Simulation summary

[binary-encounter-Bethe (BEB) theory on G0W0 levels//ωB97X-D3(BJ)] gaseous HfCl3, name: hafnium trichloride (remark: not checked against measurements): total electron-impact ionization cross section at 10 eV = 0.251 Å², total electron-impact ionization cross section at 12 eV = 0.488 Å², total electron-impact ionization cross section at 15 eV = 2.43 Å², total electron-impact ionization cross section at 20 eV = 6.16 Å², total electron-impact ionization cross section at 30 eV = 10.7 Å², total electron-impact ionization cross section at 50 eV = 14.0 Å²
[r²SCAN] amorphous InGaZnO₄ cooled from the melt at 3 K/ps, O atom (bonded to 1 In and 2 Ga; 3.50 Å from the defect) at an O vacancy holding one H (charge -1; as H on metal; the missing O was bonded to 1 In, 1 Ga and 1 Zn; nearest metals Ga at 1.6 Å, In at 1.9 Å, Zn at 1.9 Å, Ga at 3.2 Å and In at 3.5 Å) (remark: not checked against measurements; a learned potential made the glass; metals trap two of the electrons, and in HSE06 such forms are almost never as stable as charge +1; includes a lasting rearrangement of the glass; without the cell's charged background, about 0.2 eV higher per unit of positive charge; with the core hole its sign may differ): initial-state O 1s binding-energy shift (relative to its element's mean in the defect-free film) = 0.57 eV, initial-state O 1s binding-energy shift (relative to the same atom without the defect) = -0.04 eV
[ωB97M-V//r2SCAN+rVV10] (01-12) surface of InF₃, reaction In* + F* + iPrOH(g) → In(OiPr)* + HF(g) at a top In atom (originally bonded to 6 F), lateral cell area of 1.17 nm² (remark: not checked against measurements): reaction energy of the ligand's uptake = -0.12 eV
[r²SCAN] niobium trialuminide (I4/mmm, No. 139), vacancy-mediated palladium diffusion, replacing aluminum, with an aluminum-site vacancy as its partner: magnetic moment of Pd (at the transition state) = 0.09 μB, relaxation volume (at the transition state) = 1.9 Å³, shortest Pd-Al distance (at the transition state) = 2.39 Å, shortest Pd-Nb distance (at the transition state) = 2.71 Å
[r²SCAN] iridium (Fm-3m, No. 225), cleavage along a (111) plane doped with Ni at Ir sites, 1 Ni per 4 primitive in-plane unit cells (planar density 3.91 × 10¹⁴ cm⁻²), electrically neutral cell, fracture plane between layers initially 2.22 Å apart (remark: r2SCAN probably overstates the clean faces' magnetism): rigid separation energy (rigidly separated, far apart) = 5.149 J/m²
[harmonic transition-state theory on rev-vdW-DF2] reaction N2H4* → 2 NH2* on Rh(111) precovered with 2.5 Me-amd per nm², 1.57 nm² cell, Me-amd: N,N'-dimethylacetamidinate (remark: this method missed its lab check on clean surfaces' barriers): log10 of the forward rate constant in s⁻¹ (200 °C) = 7.7, log10 of the forward rate constant in s⁻¹ (300 °C) = 8.5, log10 of the forward rate constant in s⁻¹ (400 °C) = 9.2, log10 of the backward rate constant in s⁻¹ (300 °C, per site at unit coverages) = -3.4
[PBEsol ΔSCF on HSE06 geometries] amorphous ZrO2 on amorphous SiO2, Si atom (bonded to 3 O at 1.63 to 1.68 Å and 1 Si at 2.58 Å; 1.4 Å from the defect's centre; 2.0 Å into the amorphous SiO2 from the interface) at an O vacancy (charge 0; 3.1 Å into the amorphous SiO2 from the interface) in a stack (remark: atoms' shifts narrowly missed their lab check; one small model of the interface; the frozen core made Si's shifts 12% too large in test molecules): core-level Si 2p binding-energy shift (relative to the same atom without the defect) = -0.68 eV, initial-state part of the Si 2p shift (relative to the same atom without the defect) = -0.10 eV, final-state (screening) part of the Si 2p shift (relative to the same atom without the defect) = -0.58 eV
[r2SCAN+rVV10] (101)-oriented alpha-cristobalite SiO₂ with 4.9 Q3 Si-OH surface sites per nm², band of the O-H stretch of weakly hydrogen-bonded OH bonded to Si (the 3rd highest in wavenumber of 3 such; one mode per cell) at the reacting site after the step Hf-O-H* + HfCl4 → Hf-O-HfCl3* + HCl (earlier: HfCl4 binds at O-H and loses Cl as HCl, then H2O replaces the grafted group's Cl with OH, releasing HCl (three times)), lateral cell size 1.6 nm² (remark: the product may have lower forms): mean length of the stretching bonds = 0.970 Å, Cartesian force constant between the bond's two atoms (along the bond) = 45.3 eV/Å², hydrogen-bond length from H to Cl = 2.39 Å
[RPBE//r2SCAN+rVV10] InP(110) + 16.3 Br/nm² (adsorbed on the bare surface), reaction HBr(g) → Br(surface) + 1/2 H2(g), lateral cell area of 1.47 nm² (remark: r2SCAN+rVV10 missed its lab check on metals; a lower structure may exist; a rebuilt layer, which a real surface needn't reach): mean reaction energy (from zero up to this coverage) = -0.31 eV
[HSE] V_O with added H near the a-ZrO₂/a-Al₂O₃ interface, 5.2 angstroms inside the Al₂O₃ (amorphous) from interface 1 (remark: one site in one model; the passivant doesn't stay bonded at the defect; a nearby site is lower; a lower state of another sort isn't counted; includes a wider rearrangement of the stack; its depth differs with its charge; this method missed its lab check): transition level above valence band of amorphous ZrO2 (+3/+1) = 2.60 eV
[RPBE ΔSCF on r2SCAN+rVV10 geometries] adsorbate-free Cu(111), Cl atom (in Cl3Mo; bonded to Mo, and to 2 Cu of the surface) of the adsorbed product of the step MoCl4* → MoCl3* + Cl* (earlier: MoCl5 dissociates at its bond to Cl), at a coverage of 1.14/nm² (remark: its lab check passed, but had no case like this; the product may have lower forms): core-level Cl 2p3/2 binding energy (from the Fermi level, calibrated to one measured line) = 198.56 eV
[PBEsol on HSE06 geometries] elemental silicon, substitutional platinum atom paired with a substitutional sulfur atom, charge +1, spin 1/2, about C1 symmetry, nucleus: Si with 3 Si at 2.34 to 2.37 Å and 1 Pt at 2.35 Å, 2.35 Å from the atom with the most spin: net spin on the atom (in its Voronoi cell) = 0.119 electrons